Simulation summary

crystal  space group  functional  result
Sc5Co2In4  #55  r2SCAN+rVV10  E_surf for the lowest-energy termination of the most easily formed face 1.23 J/m²
Mn3Zn11  #65  r²SCAN  E_surf for the lowest-energy termination of the most easily formed face 1.07 J/m²
Y2SbS  #62  r²SCAN  E_surf for the lowest-energy termination of the most easily formed face 0.92 J/m²; WF of the most easily formed facet in its most stable termination 3.25 eV
LaSb2  #64  r2SCAN+rVV10  E_surf for the lowest-energy termination of the most easily formed face 0.69 J/m²
Ti2AlGe3  Amm2  r²SCAN  E_surf for the lowest-energy termination of the most easily formed face 1.32 J/m²
YAl3C3  #194  r2SCAN+rVV10  E_surf for the lowest-energy termination of the most easily formed face 1.93 J/m²; WF of the most easily formed facet in its most stable termination 2.63 eV
Ta4GaSi  #124  r²SCAN  E_surf for the lowest-energy termination of the most easily formed face 2.42 J/m²
L21 Co2ZnGe  -  r2SCAN+rVV10  E_surf for the lowest-energy termination of the most easily formed face 1.61 J/m²
Nb3Te4  #176  r2SCAN+rVV10  E_surf for the lowest-energy termination of the most easily formed face 0.31 J/m²; WF of the most easily formed facet in its most stable termination 4.74 eV
CuSn2As3  #9  r2SCAN+rVV10  E_surf for the lowest-energy termination of the most easily formed face 0.73 J/m²; WF of the most easily formed facet in its most stable termination 4.53 eV
Hf2Te  #129  r2SCAN+rVV10  E_surf for the lowest-energy termination of the most easily formed face 0.24 J/m²; WF of the most easily formed facet in its most stable termination 3.94 eV
Th3Pb  #221  r²SCAN  E_surf for the lowest-energy termination of the most easily formed face 1.00 J/m²; WF of the most easily formed facet in its most stable termination 3.53 eV
Y2MnAl3  #166  r²SCAN  E_surf for the lowest-energy termination of the most easily formed face 1.17 J/m²; WF of the most easily formed facet in its most stable termination 3.17 eV
Sr4Rh  #64  r²SCAN  E_surf for the lowest-energy termination of the most easily formed face 0.30 J/m²; WF of the most easily formed facet in its most stable termination 2.56 eV
TiTaMo  #12  r²SCAN  E_surf for the lowest-energy termination of the most easily formed face 2.22 J/m²; WF of the most easily formed facet in its most stable termination 4.44 eV
Mn3Co4Ga  #166  r²SCAN  E_surf for the lowest-energy termination of the most easily formed face 1.68 J/m²; WF of the most easily formed facet in its most stable termination 4.68 eV
ScMn2Ga5  #139  r2SCAN+rVV10  E_surf for the lowest-energy termination of the most easily formed face 1.36 J/m²; WF of the most easily formed facet in its most stable termination 4.63 eV
CuAsTe  #62  r²SCAN  E_surf for the lowest-energy termination of the most easily formed face 0.33 J/m²
Y6In2N  #225  r²SCAN  E_surf for the lowest-energy termination of the most easily formed face 0.84 J/m²; WF of the most easily formed facet in its most stable termination 3.05 eV
Hf2CuAl3  R-3m  r²SCAN  E_surf for the lowest-energy termination of the most easily formed face 1.53 J/m²; WF of the most easily formed facet in its most stable termination 4.36 eV
Sc3TiO6  #148  r²SCAN  E_surf for the lowest-energy termination of the most easily formed face 1.07 J/m²
MnGaAl2  #139  r²SCAN  E_surf for the lowest-energy termination of the most easily formed face 0.86 J/m²
Sc10Ge3Sb3  #38  r²SCAN  E_surf for the lowest-energy termination of the most easily formed face 0.72 J/m²; WF of the most easily formed facet in its most stable termination 3.88 eV
YScO2  #166  r²SCAN  E_surf for the lowest-energy termination of the most easily formed face 0.91 J/m²; WF of the most easily formed facet in its most stable termination 2.33 eV